r2SCAN+rVV10 gives the (11-20) surface of Pt7Ni2 in P-31m (9.4 Å film) an average DOS within approximately ±0.2 eV of the Fermi level of 0.908 states/eV per atom, a near-EF spin polarization of -23.99 % and a largest atomic spin magnetic moment of 1.297 μB. DFT-r2SCAN predicts that Fe₂Ni₃PdPt₂ in P4mm has an average DOS within approximately ±0.4 eV of the Fermi level of 0.688 states/eV per atom, a near-EF spin polarization of -55.23 % and a largest atomic spin magnetic moment of 3.363 μB. PBEsol+DMFT predicts that a Ni₈V(100) slab in I4/mmm (11.1 Å thick film) has a max. long-lived d moment (PM state) of 0.673 μB, a largest equal-time local magnetic moment of any d shell of 1.936 μB and a quasiparticle mass enhancement of 1.994. DFT (LDA) gives a Ga₂N₇Sc₅(100) slab in C2/m (9.8 Å thick film) a theoretical minimum direct band gap of 0.985 eV. DFT-r2SCAN predicts that an Au₄Ti(101) slab in I4/m (13.5 Å thick film) has an average DOS within approximately ±0.2 eV of the Fermi level of 0.500 states/eV per atom. r2SCAN+D3(BJ) gives Cl₆Li₂Te in P3̄1m an enthalpy of formation of -1.38 eV/atom. HSE03 gives Fe7Co2 in P-3m1 an average DOS within approximately ±0.2 eV of the Fermi level of 0.418 states/eV per atom, a near-EF spin polarization of -57.59 % and a largest atomic spin magnetic moment of 3.023 μB. DFT-HSE06 predicts that Al₂O₆PbTi in C2/c has a theoretical minimum direct band gap of 4.913 eV. DFT-PBEsol gives a Mn₃Sn₂(101̄1) slab in R3̄m (8.9 Å thick film) (remark: not the ground state; doubtful) a work function of 4.62 eV. SevenNet-l3i5 (machine-learned potential) predicts that neutral V_As in AsHf₂P in P6₃/mmc (32-atom simulation cell, with respect to the elemental phases) has a defect formation enthalpy ΔHf of 3.37 eV. DFT-PBEsol predicts that CaSnSe2 in P4/mmm has an average volume per atom of 26.0 Å³ per atom. HSEsol gives an In₃La₄(112̄0) slab in R3̄ (14.6 Å thick film) (remark: doubtful: it includes the strain energy of another functional's geometry) a surface energy of 0.84 J m⁻². DFT-PBEsol predicts that neutral Heᵢ in Ba₅LaO₆ in C2/m (36-atom supercell) has an average DOS within approximately ±0.4 eV of the Fermi level of 0.189 states/eV per atom. rVV10 gives CrPS3Te in C2/m (remark: without LO-TO splitting) a highest optical phonon frequency at Γ of 538 cm-1. vdW-DF3-opt2 predicts that Ga_Au in purple plague (Al₂Au) in Fm3̄m (5% Ga doping) has an average DOS within approximately ±0.4 eV of the Fermi level of 0.277 states/eV per atom. DFT-r2SCAN gives BaFeSi₃ in I4mm (remark: doubtful: it includes the strain energy of another functional's geometry) an enthalpy of formation of -0.03 eV/atom. N12 gives LaMn₂NSi in Cmcm (remark: not the ground state; doubtful: it includes the strain energy of another functional's geometry) an enthalpy of formation of -0.81 eV/atom. DFT-HSE06 gives neutral V_Ga in GaTi₃ in Pm3̄n (32-atom supercell) an average DOS within approximately ±0.4 eV of the Fermi level of 0.898 states/eV per atom. DFT-HSE06 predicts that Si_Ga (site 3 of 8) in Ga₈S₃Se₅ in P3m1 (12.5% Si doping) (remark: doubtful) has a theoretical maximum gap around the Fermi energy of 0.715 eV, a net spin magnetisation per cell of 0.500 μB and a largest atomic spin magnetic moment of 0.098 μB. BLYP gives ThSi2-type Si₂Y in I4₁/amd an average DOS within approximately ±0.4 eV of the Fermi level of 0.437 states/eV per atom. DFT (LDA) predicts that Bi_Te in CsLaTe₂ in R3̄m (1/14 substitution) has a net spin magnetisation per cell of 1 μB and a largest atomic spin magnetic moment of 0.636 μB. DFT-HSE06 gives Mo-site vanadium in Al₁₂Mo in Im3̄ (1/4 substitution) (remark: doubtful) an average DOS within approximately ±0.4 eV of the Fermi level of 0.293 states/eV per atom. DFT-r2SCAN predicts that a neutral Se interstitial in ScGeSe in P4/nmm (24-atom cell) has an average DOS within approximately ±0.4 eV of the Fermi level of 0.202 states/eV per atom. PBEsol+DMFT gives Co₅Rh₂ in R3̄m a max. long-lived d moment (PM state) of 0.784 μB and a largest equal-time local magnetic moment of any d shell of 1.645 μB.